Calculated properties

(012)-oriented Ni3PdSi4 surface (#11), 4 Si termination above Ni3Pd by r2SCAN -> electron work function 4.78 eV
CuCdGaS3 (Cm), In on Cd's site by r2SCAN with HSE06 band edges -> (+1/0) defect level above the top of the valence band 1.39 eV, (+1/0) defect level below the bottom of the conduction band 0.02 eV
wurtzite AlN (P63mc), O on N's site next to a vacancy of Al by r2SCAN -> relative energy of the most stable configuration found at 3.08 Å separation (q = -2, closest pair set to zero) 1.60 eV, relative energy of the most stable configuration found at 3.64 Å separation (q = -2, closest pair set to zero) 1.65 eV, relative energy of the most stable configuration found at 4.37 Å separation (q = -2, closest pair set to zero) 1.64 eV
Ba1.5Ca0.5CuO3 (#71), chemically disordered alloy by r2SCAN -> E_f -2.20 eV per atom
beta-Ga2O3, Sn–Sn complex (Sn_Ga–Sn_Ga) by HSE06 -> E_bind (energy cost of separating the pair) for Fermi level at the host's own trapped hole's level -0.49 eV, E_bind (energy cost of separating the pair) for EF = Ev + Eg/2 -0.49 eV, E_bind (energy cost of separating the pair) for n-type limit, EF = Ec -0.49 eV, E_bind (energy cost of separating the pair) for neutral defects -0.49 eV
Zn0.75Cd0.25TiO3 (#148), chemically disordered alloy by r2SCAN -> mixing enthalpy 11.1 meV per atom, enthalpic interaction parameter 0.295 eV per shared site, density ρ 5.38 g/cm3, deviation from Vegard's law, (V − V_Vegard)/V_Vegard 0.2 %
(02-21)-oriented AlPO4-31 surface (#148), a half-occupied layer of O termination above O, a half-occupied layer of O and O, from the bulk band edges by HSE06 -> E_vac − E_VBM 10.40 eV
BN (#216), vacancy–C complex (V_B–C_B) by HSE06 -> E_bind (energy cost of separating the pair) for p-type limit, EF = Ev -0.07 eV, E_bind (energy cost of separating the pair) for EF = Ev + Eg/2 1.87 eV, E_bind (energy cost of separating the pair) for neutral defects 4.34 eV